Calculated properties

3C-SiC (F-43m), N on C's site, charge +1, no free-carrier scattering, 1e20 defects/cm³
functional: r2SCAN + T-matrix and Boltzmann transport
remark: this method missed its lab check on dopants that give free carriers; the change in the bonds probably reaches beyond the atoms calculated
phonon thermal conductivity at 300 K with the defect's mass mismatch but unchanged force constants: 504 W m-1 K-1